First-principles data

Formula  Space group  System  Functional  Result
strontium gallium hydride (SrGaH5)  P4/nmm  -  the Bethe-Salpeter equation (on r2SCAN's bands)  BSE binding energy of the lowest singlet exciton 0.331 eV; E(first non-dark singlet) − E(S1) 331 meV; exciton singlet–triplet splitting 15.9 meV
Na2KBN2  I4/mmm  -  the Bethe-Salpeter equation (on r2SCAN's bands)  BSE binding energy of the lowest singlet exciton 0.839 eV; energy separation from S1 to the first bright excitonic state 629 meV; exciton singlet–triplet splitting 174.7 meV
ilmenite CdTiO3  R-3  -  the Bethe-Salpeter equation (on r2SCAN's bands)  BSE binding energy of the lowest singlet exciton 0.582 eV; energy separation from S1 to the first bright excitonic state 0.000 meV; E(first non-dark singlet) − E(S1) 0.000 meV; total oscillator strength f_tot of the first bright exciton 0.18 per nm³; oscillator strength of the first bright exciton along its strongest polarization direction 0.3 per nm³; exciton singlet–triplet splitting 113.5 meV
K3GeF7  P4/mbm  gap: G0W0  the Bethe-Salpeter equation (on r2SCAN's bands)  BSE binding energy of the lowest singlet exciton 1.406 eV; energy separation from S1 to the first bright excitonic state 0.000 meV; E(first non-dark singlet) − E(S1) 0.000 meV; total oscillator strength f_tot of the first bright exciton 0.67 per nm³; oscillator strength of the first bright exciton along its strongest polarization direction 1.0 per nm³
BaPtH4  Immm  -  the Bethe-Salpeter equation (on r2SCAN's bands)  BSE binding energy of the lowest singlet exciton 0.321 eV; energy separation from S1 to the first bright excitonic state 0.000 meV; total oscillator strength f_tot of the first bright exciton 2.43 per nm³; oscillator strength of the first bright exciton along its strongest polarization direction 7.3 per nm³
HgWO4  C2/c  -  the Bethe-Salpeter equation (on r2SCAN's bands)  BSE binding energy of the lowest singlet exciton 0.511 eV; energy separation from S1 to the first bright excitonic state 156 meV; total oscillator strength f_tot of the first bright exciton 0.30 per nm³; oscillator strength of the first bright exciton along its strongest polarization direction 0.9 per nm³; exciton singlet–triplet splitting 176.9 meV
TiBaGe3O9  P-6c2  gap: G0W0  the Bethe-Salpeter equation (on r2SCAN's bands)  BSE binding energy of the lowest singlet exciton 1.501 eV; energy separation from S1 to the first bright excitonic state 49 meV; E(first non-dark singlet) − E(S1) 49 meV; total oscillator strength f_tot of the first bright exciton 0.39 per nm³; oscillator strength of the first bright exciton along its strongest polarization direction 1.2 per nm³; exciton singlet–triplet splitting 225.5 meV
sodium lithium indium oxide (NaLi4InO4)  P2/c  -  the Bethe-Salpeter equation (on r2SCAN's bands)  BSE binding energy of the lowest singlet exciton 0.595 eV; energy separation from S1 to the first bright excitonic state 0.000 meV; total oscillator strength f_tot of the first bright exciton 0.78 per nm³; oscillator strength of the first bright exciton along its strongest polarization direction 2.4 per nm³; exciton singlet–triplet splitting 134.5 meV
potassium calcium iridium hydride (KCaIrH6)  F-43m  -  the Bethe-Salpeter equation (on r2SCAN's bands)  BSE binding energy of the lowest singlet exciton 1.117 eV; energy separation from S1 to the first bright excitonic state 373 meV; total oscillator strength f_tot of the first bright exciton 0.45 per nm³; exciton singlet–triplet splitting 199.8 meV
ZnB28N28  P321  gap: G0W0  the Bethe-Salpeter equation (on r2SCAN's bands)  BSE binding energy of the lowest singlet exciton 1.211 eV; energy separation from S1 to the first bright excitonic state 0.000 meV; E(first non-dark singlet) − E(S1) 0.000 meV; total oscillator strength f_tot of the first bright exciton 1.58 per nm³; oscillator strength of the first bright exciton along its strongest polarization direction 2.4 per nm³; exciton singlet–triplet splitting 1807.2 meV
SnN2H2  I-42d  -  the Bethe-Salpeter equation (on r2SCAN's bands)  BSE binding energy of the lowest singlet exciton 0.339 eV; energy separation from S1 to the first bright excitonic state 0.000 meV; total oscillator strength f_tot of the first bright exciton 0.64 per nm³; exciton singlet–triplet splitting 62.8 meV
potassium vanadium fluoride (K2VF7)  Cmme  -  the Bethe-Salpeter equation (on r2SCAN's bands)  BSE binding energy of the lowest singlet exciton 3.605 eV; E(first non-dark singlet) − E(S1) 1648 meV; exciton singlet–triplet splitting 60.9 meV